Calculated properties

1. gaseous HfCl4(CO), name: carbonyltetrachlorohafnium: ωB97M-V//ωB97X-D3(BJ) Cl 3p contribution to the orbital from which the electron is removed in vertical ionisation 98 %, root-mean-square (RMS) radius of the orbital from which the electron is removed in vertical ionization 2.2 Å
2. interstitial hydrogen close to the interface between pseudomorphic Al0.25Ga0.75N and GaN(0001), 2.5 Å into the Al0.25Ga0.75N from interface 1, the Ga face, (0001), of GaN against Al0.25Ga0.75N, bonded to 1 N at charge +1, bonded to 3 Ga at charge -1: HISS (remark: one site in one model; the same calculation in HSE06 missed its lab check) effective correlation energy U (negative for negative-U behavior), charge state 0 -1.83 eV
3. regular silicon-silicon bond with extra oxygen close to the interface between SiO2 and Si(001) (model 3), z = 1.6 Å into Si, with z = 0 at interface 1: r²SCAN (remark: one site in one model; not checked against measurements) energy change on passivation, with atoms exchanged with O2 molecules and the Fermi level at the centre of the silicon band gap (negative if energy is released) -4.38 eV, passivation reaction energy (negative if exothermic) from H2O, releasing H2 (Fermi level at mid-gap of Si) -1.90 eV
4. a-GaZnO (Ga:Zn = 1:1), Ga atom (bonded to 4 O; 3.02 Å from the defect) at interstitial H (charge -1; as a hydroxyl; nearest metals Ga at 2.5 Å, Ga at 2.5 Å, Zn at 2.5 Å, Zn at 2.6 Å and Zn at 2.8 Å): HSE06 on r2SCAN geometries (remark: such values missed their lab check; a learned potential made the glass; metals trap two of the electrons, and in HSE06 such forms are almost never as stable as charge +1) ⁷¹Ga NMR quadrupolar coupling parameter C_Q -7.7 MHz
5. GaN(1-100)–SiO2 interface structure, N atom (bonded to 1 Si at 1.79 Å and 3 Ga at 1.96 to 2.00 Å; 0.7 Å into the GaN from the interface) in a stack: PBEsol ΔSCF on HSE06 geometries (remark: atoms' shifts narrowly missed their lab check; one small model of the interface) ΔBE(N 1s) vs. the GaN interior mean 0.37 eV, initial-state N 1s CLS (vs. GaN interior average) 0.05 eV, core-hole screening contribution to the N 1s shift with respect to the average line in the interior of the GaN 0.32 eV
6. CH2⁻ formation through loss of neutral OH in DEA to gaseous CH2OH, parent molecule: hydroxymethyl radical: CCSD(T)//ωB97X-D3(BJ) (remark: not checked against measurements) thermodynamic energy threshold E_thr at 0 K 3.85 eV
7. In2O3 in the amorphous phase, In atom (bonded to 5 O; to 6 O without the defect; 2.50 Å from the defect) at interstitial H (charge -1; as H on metal; nearest metals In at 1.8 Å, In at 2.3 Å, In at 2.5 Å, In at 2.5 Å and In at 3.2 Å): HSE06 on r2SCAN geometries (remark: such values missed their lab check, which had only other elements; a learned potential made the glass; usually not the lowest form at this charge) ¹¹⁵In C_Q -202 MHz
8. pristine Cu(110), 1.08 nm² of surface per supercell: r2SCAN+rVV10 electronic work function (eWF) 4.54 eV
9. anatase TiO2 (I41/amd), N on O's site, charge 0, spin 1/2, about C2v symmetry, nucleus: O with 3 Ti at 1.92 to 2.00 Å, 4.07 Å from the atom with the most spin: r2SCAN on HSE06 geometries (remark: this charge is never the stable one; in a test radical the isotropic part was over 25% off the all-electron value) isotropic ¹⁷O hyperfine constant A_iso 1.53 MHz, ¹⁷O anisotropic hfi parameter (A∥ − a)/2 -0.09 MHz
10. gas-phase dissociative ionization e⁻ + TiCl3(SMe) → TiCl3 + SMe⁺ + 2 e⁻: ωB97M-V//ωB97X-D3(BJ) (remark: not checked against measurements; unsure, as CCSD(T) disagrees) thermodynamic energy threshold E_thr at 0 K 11.62 eV
11. polar orthorhombic (Pca21) HfO2, (001) film at +1% biaxial strain, single domain, axis 1 the long one and 3 along the polarization as counted from fluorite: DFT-LDA (remark: not checked against measurements) piezoelectric stress coefficient e33 -1.74 C m⁻², piezoelectric stress coefficient e31 -1.66 C m⁻², piezoelectric stress coefficient e32 -1.42 C m⁻², piezoelectric stress coefficient e15 -0.28 C m⁻², piezoelectric stress coefficient e24 0.64 C m⁻²
12. a-InZnO (In:Zn = 1:3), Zn atom (bonded to 4 O at 1.90 to 2.06 Å), pristine structure from quench run 1: r2SCAN with semicore states (remark: such values missed their lab check; a learned potential made the glass) ⁶⁷Zn quadrupolar coupling constant C_Q 27.3 MHz
13. stack of MoS2, WS2 and WS2 (bottom to top) in AbA CaC BcB stacking, stacking listed bottom to top, anions in uppercase, layers strained to a common in-plane lattice constant: DFT-LDA (remark: not checked against measurements) VBM relative to the vacuum level above -5.282 eV, energy of the conduction band bottom with the top-side vacuum level set to zero -4.226 eV
14. [Ru(NO3)3(H2O)3](aq), octahedral, doublet, ligand bound by 3 O; ligand, in any protonation state: nitrate: ωB97M-V/SMD//B3LYP-D4 with no outer waters lowest Wiberg bond order from Ru to the ligand's O 0.43, highest Wiberg bond order from Ru to the ligand's O 0.46, minimum ruthenium–water Wiberg bond index 0.34, highest WBI among the Ru–H2O bonds 0.36
15. the reaction IrH(PF3)4* → Ir(PF3)4* + H* on Al/Ir-terminated IrAl(110): harmonic transition-state theory on RPBE//rev-vdW-DF2 (remark: no saddle, as the path falls straight to the products; further bonds break past the saddle; the reactant is unbound in this method, so this means little) log₁₀ of the forward rate constant kf (s⁻¹) at 200 °C 4.1, log₁₀ of the forward rate constant kf (s⁻¹) at 300 °C 5.5, log₁₀ of the forward rate constant kf (s⁻¹) at 400 °C 6.6
16. rutile SnO2 (P4_2/mnm), fluorine substitutional on oxygen complexed with a tin vacancy defect, global-minimum configuration found for each charge state: r²SCAN (remark: not checked against measurements) relaxation volume for q = -3, EF at the VBM 8.5 Å³, relaxation volume in charge state -3 with the Fermi level at the conduction band minimum -17.3 Å³, biaxial strain coefficient of the formation energy ((001) plane, tensile strain positive) in charge state -3, Fermi energy at the valence-band maximum -183 meV/%, first derivative of the defect formation energy with respect to tensile strain, [100] uniaxial stress, q = -3, Fermi level pinned at the top of the valence band -37 meV/%
17. a-InGaZnO (In:Ga:Zn = 2:1:1), O atom (bonded to 3 In and 1 Zn; 3.39 Å from the defect) at interstitial H (charge +1; as a hydroxyl; nearest metals Ga at 2.3 Å, Zn at 2.5 Å, In at 2.7 Å, Ga at 2.7 Å and Zn at 2.8 Å): HSE06 on r2SCAN geometries (remark: such values missed their lab check; a learned potential made the glass) ¹⁷O NMR quadrupolar coupling parameter C_Q -1.53 MHz
18. N dangling bond (backed by three Ga) near the interface of Al2O3 on GaN(0001), 1.1 Å into the GaN from interface 2, the N face, (000-1), of GaN against Al2O3, total charge 0, reaction: N-H + H′2 → N-H′ + HH′: RPBE (remark: one path at one site in one model; not checked against measurements) ΔEIS relative to a lone neutral passivated DB and H2 gas 1.48 eV, energy of the transition state with respect to a lone neutral passivated site and a free H2 molecule 3.24 eV, FS energy vs. lone neutral passivated center and H2(g) 1.48 eV
19. wurtzite ZnO (P6_3mc), scandium substitutional on zinc, direction-averaged, defect charge +1, carrier-phonon scattering not included: PBEsol (partly with r2SCAN force constants) + T-matrix and Boltzmann transport (remark: the same calculation in r2SCAN missed its lab check on dopants that give free carriers; the defect's scattering is probably a little low) number density of defects degrading the 300 K lattice thermal conductivity by 10% 7.5e+19 cm⁻³
20. IrF2(ads) → IrF(ads) + F(ads) on the Ir(111) surface: rev-vdW-DF2 (remark: this method puts whole depositions too far uphill) reaction energy E_rxn, non-interacting separate adsorbates -0.33 eV
21. anatase TiO2 with 1 Be for Ti and 1 W for Ti in 8 formula units, lowest arrangement found, stress-free, space group P1, the ideal anatase cell's axes a ≤ b: GGA-PBEsol (remark: the same calculation in r2SCAN+rVV10 missed its lab check; the cell is polar, so this may be a frozen ferroelectric's response) wavenumber of the soft transverse optical phonon polarised along a 214 cm-1, soft TO mode frequency for E ∥ b 221 cm-1, soft-mode wavenumber along c 333 cm-1, relative weight of the soft mode in the phonon part of the permittivity (E ∥ a) 0.14, fractional soft-mode contribution to ε_ion along b 0.14, relative weight of the soft mode in the phonon part of the permittivity (E ∥ c) 0.27
22. a-InGaZnO (In:Ga:Zn = 4:2:3), O atom (neighbours Zn at 2.00 Å (which has 4 O), In at 2.09 Å (5 O), In at 2.20 Å (5 O), In at 2.45 Å (6 O); 2.23 Å from the defect) at an O vacancy (charge +2; the missing O was bonded to 2 In, 1 Ga and 1 Zn; nearest metals Zn at 2.0 Å, In at 2.3 Å, In at 2.4 Å, Ga at 2.5 Å and Ga at 2.7 Å), convolved with a 1 eV broadening function, energies calibrated on the observed peak of ZnO: LAK with a full core hole on r2SCAN geometries (remark: such values missed their lab check; a learned potential made the glass) O K-edge onset energy (σ = 0.25 Mb) 531.36 eV, O K-edge XAS centroid (528–548 eV) 538.09 eV, E_peak (O K-edge XAS, peak 1 of 3) 533.3 eV, photon energy of O K-edge absorption peak 2 of 3 538.5 eV, O K-edge absorption peak energy (3rd of 3 peaks) 545.5 eV
23. [Co(OH)(H2O)5]⁺ dissolved in water, octahedral, spin multiplicity 4: B3LYP-D4/C-PCM with no outer waters harmonic wavenumber of the highest-frequency mode 3835 cm-1
24. β-Si3N4 (P6_3/m), carbon substitutional on silicon complexed with a carbon substitutional on silicon, charge -1, spin 1/2, about C1 symmetry, nucleus: Si with 4 N at 1.72 to 1.76 Å, 2.77 Å from the atom with the most spin: HSE (remark: this charge is never the stable one; the isotropic part lacks core polarization) ²⁹Si isotropic hf coupling (Axx + Ayy + Azz)/3 -53.8 MHz, axial component b of the ²⁹Si hyperfine tensor (A∥ = a + 2b) -3.30 MHz